DFT results

Compound; System; Method; Remark; Result
C-type (bixbyite) In2O3(111) without adsorbates; "surface In atom (bonded to 5 O, and to Cl of the adsorbate; 0.8 Å below the adsorbate-free surface's top heavy atom; one of 2 alike) beside reacted SiH2Cl2 (split into ClH2Si (on O) and Cl (on In)), areal coverage of 0.56 per square nanometer"; r²SCAN ΔSCF on r²SCAN+rVV10 geometries; "its lab check passed, but had no case like this; other products may be lower"; "In 3d5/2 BE shift from the substrate signal -0.03 eV; In 3d5/2 initial-state shift vs. the substrate line -0.14 eV; final-state term of ΔE_B(In 3d5/2) relative to the substrate peak 0.11 eV"
pristine InAs(110); "surface In atom (bonded to 3 As, and to O of the adsorbate; 0.3 Å below the adsorbate-free surface's top heavy atom) beside the adsorbed product of the step MeOH → OMe* + H* (MeOH dissociates at a bond to H), areal coverage of 0.64 per square nanometer"; HSE06 ΔSCF on r²SCAN+rVV10 geometries; "its lab check passed, but had no case like this; the product may have lower forms"; In 3d5/2 BE shift from the substrate signal -0.23 eV